Calculated properties

Zn2PbSrF8 (No. 82) by r2SCAN -> electron density-of-states effective mass 1.3 mₑ, NC (300 K) 3.9e+19 cm⁻³, gap to the next-higher conduction band 1.14 eV, effective hole mass 4.2 mₑ, hole density-of-states effective mass 9.1 mₑ, effective density of states at the valence band edge at room temperature 6.9e+20 cm⁻³
Cd2Cs3Br2Cl5 (No. 139) by r²SCAN+rVV10 -> electron density-of-states effective mass 0.45 mₑ, NC (300 K) 7.7e+18 cm⁻³, gap to the next-higher conduction band 1.12 eV, effective hole mass 2.7 mₑ, hole density-of-states effective mass 5.9 mₑ, effective density of states at the valence band edge at room temperature 3.6e+20 cm⁻³
C16H15NO4S (No. 2) by r²SCAN+rVV10 -> electron density-of-states effective mass 4.8 mₑ, NC (300 K) 2.6e+20 cm⁻³, gap to the next-higher conduction band 0.09 eV, effective hole mass 13 mₑ, hole density-of-states effective mass 9.3 mₑ, effective density of states at the valence band edge at room temperature 7.1e+20 cm⁻³
BaAl4O7 (C2/c) by r2SCAN -> electron density-of-states effective mass 0.44 mₑ, NC (300 K) 7.2e+18 cm⁻³, gap to the next-higher conduction band 1.88 eV, effective hole mass 1.9 mₑ, hole density-of-states effective mass 8.0 mₑ, effective density of states at the valence band edge at room temperature 5.7e+20 cm⁻³
Ba3Si6O12N2 (No. 147) by r2SCAN -> electron density-of-states effective mass 0.52 mₑ, NC (300 K) 9.4e+18 cm⁻³, gap to the next-higher conduction band 1.31 eV, effective hole mass 3.0 mₑ, hole density-of-states effective mass 3.2 mₑ, effective density of states at the valence band edge at room temperature 1.4e+20 cm⁻³
Hg2LiRbCl6 (No. 148) by r²SCAN+rVV10 -> electron density-of-states effective mass 0.65 mₑ, NC (300 K) 1.3e+19 cm⁻³, gap to the next-higher conduction band 0.86 eV, effective hole mass 4.4 mₑ, hole density-of-states effective mass 14 mₑ, effective density of states at the valence band edge at room temperature 1.3e+21 cm⁻³
InCuSb2Se5 (No. 36) by r²SCAN+rVV10 -> electron density-of-states effective mass 0.24 mₑ, NC (300 K) 2.9e+18 cm⁻³, gap to the next-higher conduction band 0.36 eV, effective hole mass 0.76 mₑ, hole density-of-states effective mass 1.7 mₑ, effective density of states at the valence band edge at room temperature 5.4e+19 cm⁻³
Pt2KS3 (No. 166) by r2SCAN -> electron density-of-states effective mass 1.3 mₑ, NC (300 K) 3.6e+19 cm⁻³, gap to the next-higher conduction band 0.46 eV, effective hole mass 1.7 mₑ, hole density-of-states effective mass 7.7 mₑ, effective density of states at the valence band edge at room temperature 5.3e+20 cm⁻³